Computed values

At the DFT-r2SCAN level, CLaNa₂O₇P [P2₁/m, no. 11] shows a mean Bader charge on sodium atoms of 0.91 e, a mean Bader charge on lanthanum atoms of 2.24 e, a mean Bader charge on carbon atoms of 2.35 e, a mean Bader charge on phosphorus atoms of 3.85 e and a mean Bader charge on oxygen atoms of -1.46 e. According to DFT-r2SCAN, Cs₂O₆PtTl₂ [C2/m, no. 12] has a m_h* (∥ b) of 1.5 m_e, a hole effective mass at 10° from the a axis of 3.1 m_e and a hole effective mass at 10° from the c* axis of 9.2 m_e. According to DFT-HSE06, O₉SiTi₂Y₂ [C2/m, no. 12] has a computed direct gap E_g^dir of 4.30 eV and a computed electronic band gap E_g with SOC included of 4.27 eV. At the DFT-r2SCAN level, La2Cu4AgSn3 [P-4m2] shows a mean Bader charge on lanthanum atoms of 1.53 e, a mean Bader charge on copper atoms of -0.38 e, a mean Bader charge on silver atoms of -0.37 e and a mean Bader charge on tin atoms of -0.39 e.